According to SevenNet-l3i5 (machine-learned potential), a neutral missing N atom (site 1 of 4) in monoclinic Ti<sub>4</sub>Nb<sub>3</sub>N<sub>7</sub> (space group C2/m, #12) (42-atom cell, from the pure elements) has a formation enthalpy of 1.8 eV.